DFT results

Compound & Symmetry & System & Functional & Remark & Result \\
\hline
OH/H-terminated Si(100)-(2×1), one OH and one H per dimer, with the OH groups all on one side of the row & - & etch step (*Si)2(*SiH)Si(OH) + HBr(g) → (*Si)2(*SiH)SiBr + H2O(g) (HBr replacing OH), in-plane supercell area: 1.18 nm2 & r²SCAN+rVV10 & the saddle covers only a later part of the step & zero-point correction to the activation barrier (from the start of the path) 0.07 eV; zero-point correction to the transition-state energy (relative to the separated reactants) 0.16 eV \\
amorphous indium gallium zinc oxide with an atomic ratio of In:Ga:Zn = 2:1:1 & - & O atom (bonded to 1 In, 2 Ga and 1 Zn; 2.65 Å from the defect) at interstitial H (charge -1; as H on metal; nearest metals Zn at 1.6 Å, In at 2.1 Å, Ga at 2.7 Å, Zn at 2.8 Å and In at 3.2 Å) & DFT (r2SCAN) & such values missed their lab check; a learned potential made the glass; usually not the lowest form at this charge; the sign means little, as η is near 1 & quadrupole coupling C_Q of ¹⁷O -3.29 MHz; field-gradient asymmetry η 0.96 \\
gas-phase ion-pair formation e⁻ + CoCp(CNMe) → Co(CNMe)⁺ + Cp⁻ + e⁻ & - & CNMe: methyl isocyanide & PBE0-D3(BJ)//ωB97X-D3(BJ) & not checked against measurements & thermochemical threshold energy at 0 K 7.69 eV \\
N-incorporated SiO2 on Si(001) & - & O atom (bonded to 2 Si at 1.62 to 1.63 Å with an angle of 129°; 3.4 Å from the defect's centre; 2.0 Å into the amorphous SiO2 from the interface) at a Si dangling bond (backed by three Si) with added F (charge 0; 0.6 Å into the Si from the interface) in a stack & PBEsol ΔSCF on HSE06 geometries & atoms' shifts narrowly missed their lab check; one small model of the interface & core-level O 1s binding-energy shift (relative to the same atom without the defect) -0.09 eV; initial-state part of the O 1s shift (relative to the same atom without the defect) -0.13 eV; final-state (screening) part of the O 1s shift (relative to the same atom without the defect) 0.04 eV \\
(01-12) surface of InF3 & - & reaction In* + 3 F* + 3 HCOOH(g) → In vacancy + In(HCOO)3(g) + 3 HF(g) at a top In atom (originally bonded to 6 F), in-plane supercell area: 1.17 nm2 & RPBE//r²SCAN+rVV10 & r2SCAN+rVV10 missed its lab check on which materials etch & overall reaction energy per atom removed 2.48 eV \\
CH3CNHCH3(ads) → CH3CNHCH2(ads) + H(ads) on the Ru(0001) surface & - & - & RPBE//rev-vdW-DF2 & not checked against measurements & reaction energy (each species adsorbed separately) 0.17 eV \\
diamond-cubic germanium & - & substitutional vanadium impurity, q = -1, S = 2/2, without phonon–carrier scattering, n_def = 1×10²⁰ cm⁻³ & PBEsol (partly with r²SCAN force constants) + T-matrix and Boltzmann transport & the same calculation in r2SCAN missed its lab check on dopants that give free carriers; leaves out scattering by the defect's spin or reorientation; from a small supercell, whose images affect the defect strongly; the host's gap nearly or wholly closes in this functional & mean phonon-defect scattering rate from the force-constant change alone (0.5 THz) 0.13 ns⁻¹; mean phonon-defect scattering rate from the force-constant change alone (1 THz) 3.0 ns⁻¹; mean phonon-defect scattering rate from the force-constant change alone (1.5 THz) 61 ns⁻¹; mean phonon-defect scattering rate from the force-constant change alone (2 THz) 120 ns⁻¹; mean phonon-defect scattering rate from the force-constant change alone (3 THz) 65 ns⁻¹; mean phonon-defect scattering rate from the force-constant change alone (4 THz) 5.0 ns⁻¹ \\
Cl substituting for Ru at the Σ7 (321)[-111] symmetric tilt grain boundary in CsCl-type RuAl & - & one solute atom per 1.00 nm² & DFT (r2SCAN) & not checked against measurements; the host has moments that may be an artifact & Rice-Wang change in the work of separation per solute atom (negative if embrittling) (solute left where the cleavage finds it) -3.04 eV; change in the work of separation per area (solute left where the cleavage finds it) -0.49 J/m²; free-surface segregation energy from a substitutional site in bulk RuAl (negative if bound) (solute left where the cleavage finds it) -4.69 eV \\
HfZrO4 & Pc & vacancy of O, on the O site with 2 Hf + 2 Zr neighbours at a mean 2.19 Å, net spin 1 μB at charge +1 and 0 μB at charge 0, in a metastable form at charge +1 & DD-r²SCAN & the host also self-traps holes; such values missed their lab check & vertical emission energy if radiative (hole capture at charge 0) 3.25 eV; vertical photoionization energy (hole release from charge +1) 5.23 eV \\
amorphous Al2O3 with 7.2 F per nm² & - & C atom (in CH3; bonded to 3 H, and to Al of the surface) of reacted AlMe3 (split into C2H6Al (on F) and CH3 (on Al)), coverage 0.90 per nm² & r²SCAN ΔSCF on r²SCAN+rVV10 geometries & its lab check passed, but had no case like this; one small patch, and a learned potential made the glass; the surface is metastable, as it has a lower form; other products may be lower & core-level C 1s binding energy (from the vacuum level of the adsorbate-free surface, calibrated to one measured line) 289.81 eV \\
bare a-InGaZnO4 & - & Cl atom (bonded to Ti, and to Ga of the surface) of intact adsorbed TiCl4, surface concentration Γ = 0.86 nm⁻² & PBEsol ΔSCF on r²SCAN+rVV10 geometries & not checked against measurements; one small patch, and a learned potential made the glass & core-level Cl 2p3/2 binding-energy shift (relative to Cl bonded to Ti in gaseous TiCl4) -1.36 eV \\
Al & Fm-3m & free-standing 0.23 nm thick (111) film, 1 atomic layer, 300 K, current along [10-1] & RPBE on rescaled r²SCAN geometries & not checked against measurements & ballistic conductance per width (Fermi level shifted by -0.2 eV) 6.07 G₀/nm; ballistic conductance per width (Fermi level shifted by -0.1 eV) 6.30 G₀/nm; ballistic conductance per width (Fermi level shifted by +0.1 eV) 6.30 G₀/nm; ballistic conductance per width (Fermi level shifted by +0.2 eV) 6.13 G₀/nm \\
zinc blende silicon carbide & - & Si_C, lowest-energy configuration for each charge state & DFT (r2SCAN) & not checked against measurements & relaxation volume (charge +1, Fermi level at the valence band top) 15.0 Å³; relaxation volume (charge +1, Fermi level at the conduction band bottom) 14.5 Å³; slope of the formation energy with tensile biaxial strain in the (001) plane (charge +1, Fermi level at the valence band top) -287 meV/%; slope of the formation energy with tensile strain under uniaxial stress along [110] (charge +1, Fermi level at the valence band top, minimum over orientations) -179 meV/%; slope of the formation energy with tensile strain under uniaxial stress along [110] (charge +1, Fermi level at the valence band top, maximum over orientations) -125 meV/% \\
HCOO/Rh(111) & - & - & r²SCAN+rVV10//rev-vdW-DF2 & the same calculation in rev-vdW-DF2 missed its lab check; the slab's lower magnetic state isn't used & formation energy (against H2O(g), CH4(g) and H2(g)) 1.17 eV \\
gas-phase reaction InH2(NiPr2) → InH3 + iPrN=CMe2 & - & - & ωB97M-V//PBE0-D3(BJ) & not checked against measurements & reaction enthalpy at 298 K 82.9 kJ/mol; Gibbs energy of reaction at 298 K and 1 bar 32 kJ/mol; Gibbs energy of reaction at 500 K and 1 bar -2 kJ/mol; Gibbs energy of reaction at 700 K and 1 bar -36 kJ/mol \\
about 15 Å of melt-quenched TaN sandwiched between fcc Rh(111) contacts & - & lowest-energy configuration among 3 small samples, ordered bottom → top, parallel close-packed directions, leads aligned to each other & DFT (PBEsol) & the same calculation in r2SCAN missed its lab check; a learned potential made the glass & rigid work of separation (at the weakest rigid cut) 3.91 J/m²; relaxed work of separation (at the weakest rigid cut) 3.74 J/m²; rigid work of separation (between the lower Rh and the TaN) 5.96 J/m²; rigid work of separation (between the TaN and the upper Rh) 6.29 J/m² \\